{"formula": "Si(100)(2×1) with two H atoms per dimer (one on each Si)", "case": "etch step (*O)(*Si)(*SiH)SiF + HF(g) + H2O(g) → (*O)(*SiH)SiF2 + *SiH + H2O(g) (HF breaking the Si-Si back bond, with H2O as the proton's relay; O inserted in one of its back bonds), 1.18 nm² cell", "xc": "rev-vdW-DF2//r²SCAN+rVV10", "remark": "r2SCAN+rVV10 missed its lab check on barriers; a higher saddle may lie on the way; the saddle covers only a later part of the step", "activation barrier (from the adsorbed state) [eV]": 0.93, "transition-state energy (relative to the separated reactants) [eV]": 0.09}
{"formula": "bare Ge(100), with buckled dimers (p(2×2))", "case": "etch step CH3F(g) → CH3 (on 1 Ge) + F (on 1 Ge) (CH3F breaking its C-F bond), 1.28 nm² cell", "xc": "rev-vdW-DF2//r²SCAN+rVV10", "remark": "not checked against measurements", "activation barrier (from the adsorbed state) [eV]": 0.50, "transition-state energy (relative to the separated reactants) [eV]": 0.19, "reverse barrier [eV]": 2.11, "overall barrier (largest rise from any state to a later one) [eV]": 0.50}